Calculations on Al8 Ir1 Ti2 in P4/mmm, no. 123 with PBEsol+DMFT yield a maximum dynamically screened moment of a d shell in the paramagnetic state of 0.177 μB, an instantaneous d-shell moment (maximum over sites) of 1.660 μB and an effective mass enhancement of 1.110.